{"compound": "amorphous In-Ga-Zn oxide (In:Ga:Zn = 4:2:3)", "system": "O atom (bonded to 2 In and 2 Zn; 3.04 Å from the defect) at interstitial H (charge +1; as a hydroxyl; nearest metals In at 2.6 Å, In at 2.7 Å, Zn at 2.9 Å, In at 3.2 Å and In at 3.3 Å)", "method": "HSE06 on r²SCAN geometries", "remark": "such values missed their lab check; a learned potential made the glass; the sign means little, as η is near 1", "quadrupole coupling C_Q of ¹⁷O [MHz]": 1.55}
{"compound": "Ta5N6", "space_group": "P6_3/mcm", "system": "migration of the Cu interstitial", "method": "PBEsol on r²SCAN geometries", "remark": "not checked against measurements", "migration barrier (within the (001) plane) [eV]": 3.66, "upper bound on the migration barrier (in all three dimensions) [eV]": 8.94, "solution energy at the highest saddle (against bulk Cu) [eV]": 6.31}
{"compound": "CsCu4Se3", "space_group": "P4/mmm", "system": "r2SCAN structure", "method": "r²SCAN", "mean Fermi velocity [×10⁵ m/s]": 3.00}
{"compound": "Pca2_1 Hf0.5Zr0.5O2 (011) slab in vacuum (8 cation layers)", "system": "polar axis c, Hf and Zr in alternate planes, with 1 H2O taken up on each face per 37 Å² cell", "method": "r²SCAN+rVV10", "remark": "not checked against measurements; it may have no barrier to the lower form; only metastable", "effective coordination number in cation layer 1 (counted from the polarization's positive face)": 5.8, "effective coordination number in cation layer 2 (counted from the polarization's positive face)": 6.9, "effective coordination number in cation layer 3 (counted from the polarization's positive face)": 6.3, "effective coordination number in cation layer 4 (counted from the polarization's positive face)": 6.5, "effective coordination number in cation layer 5 (counted from the polarization's positive face)": 6.3, "effective coordination number in cation layer 6 (counted from the polarization's positive face)": 6.6}